At the hybrid DFT (HSE06) level, Ni at an interstitial site in corundum (Al₂O₃) (charge +1, spin 1/2, about Ci symmetry, nucleus: O with 4 Al at 1.87 to 2.04 Å and 1 Ni at 2.13 Å, 2.13 Å from the atom with the most spin, mean of 2 alike) shows a Np↑ − Np↓ in the atom's PAW sphere of -0.003 electrons.
According to hybrid DFT (HSE06), Sr incorporated on the Hf sublattice adjacent to Si incorporated on the Hf sublattice in ordered Hf₀.₅Zr₀.₅O₂ (Pc, No. 7) (polar orthorhombic phase, Hf and Zr in alternate (001) planes, charge -1, spin 1/2, about C1 symmetry, nucleus: O with 2 Hf at 2.07 to 2.12 Å and 1 Zr at 2.15 Å, 2.56 Å from the atom with the most spin) (remark: this charge is never the stable one) has a Np↑ − Np↓ in the atom's PAW sphere of 0.037 electrons.
At the hybrid DFT (HSE06) level, N on the B site adjacent to C incorporated on the B sublattice in hexagonal BN (at the measured lattice, charge 0, spin 1/2, about C1 symmetry, nucleus: N with 1 N at 1.40 Å and 2 B at 1.43 to 1.47 Å, 1.4 Å from the atom with the most spin) shows a Np↑ − Np↓ in the atom's PAW sphere of 0.015 electrons.
According to hybrid DFT (HSE06), N incorporated on the O sublattice adjacent to Cl incorporated on the O sublattice in m-ZrO₂ (charge +1, spin 1/2, on the O site with 3 Zr at a mean 2.09 Å and the O site with 3 Zr at a mean 2.09 Å, about C1 symmetry, nucleus: N with 3 Zr at 2.16 to 2.23 Å, part of the defect and with the most spin) (remark: this charge is never the stable one) has a Np↑ − Np↓ in the atom's PAW sphere of 0.522 electrons.
According to hybrid DFT (HSE06), Ti on Al's site next to Zn on Al's site in wurtzite AlN (P63mc) (charge +1, spin 1/2, about Cs symmetry, nucleus: N with 4 Al at 1.89 to 1.90 Å, 2.93 Å from the atom with the most spin) has a Np↑ − Np↓ in the atom's PAW sphere of 0.036 electrons.
At the hybrid DFT (HSE06) level, Si incorporated on the Ga sublattice adjacent to Li incorporated on the Ga sublattice in monoclinic Ga₂O₃ (charge 0, spin 1/2, on the Ga site with 4 O at a mean 1.84 Å and the Ga site with 4 O at a mean 1.84 Å, about C1 symmetry, nucleus: O with 2 Ga at 1.89 to 2.01 Å and 1 Li at 1.99 Å, with the most spin) shows a Np↑ − Np↓ in the atom's PAW sphere of 0.677 electrons.
According to hybrid DFT (HSE06), Al on Ge's site next to F on O's site in α-quartz GeO2 (P3121) (charge +1, spin 1/2, about C1 symmetry, nucleus: O with 1 Al at 1.82 Å and 1 Ge at 1.84 Å, with the most spin) (remark: HSE06, which gave the structure, may spread the hole too far) has a Np↑ − Np↓ in the atom's PAW sphere of 0.652 electrons.
According to hybrid DFT (HSE06), Y incorporated on the Hf sublattice adjacent to In incorporated on the Hf sublattice in monoclinic HfO₂ (charge -1, spin 1/2, about C1 symmetry, nucleus: O with 4 Hf at 2.14 to 2.26 Å, 2.69 Å from the atom with the most spin) (remark: this charge is never the stable one) has a Np↑ − Np↓ in the atom's PAW sphere of 0.022 electrons.
At the hybrid DFT (HSE06) level, Ga on Mg's site next to Li on Mg's site in MgO (Fm-3m) (charge +1, spin 1/2, about Cs symmetry, nucleus: O with 6 Mg at 2.08 to 2.15 Å, 2.92 Å from the atom with the most spin, mean of 2 alike) (remark: HSE06, which gave the structure, may spread the hole too far) shows a Np↑ − Np↓ in the atom's PAW sphere of 0.037 electrons.
According to hybrid DFT (HSE06), H at an interstitial site adjacent to Zr incorporated on the Y sublattice in cubic Y₂O₃ (charge -1, spin 1/2, on the Y site with 6 O at a mean 2.28 Å, about C1 symmetry, nucleus: O with 1 Zr at 2.15 Å and 3 Y at 2.26 to 2.36 Å, 2.15 Å from the atom with the most spin) has a Np↑ − Np↓ in the atom's PAW sphere of 0.011 electrons.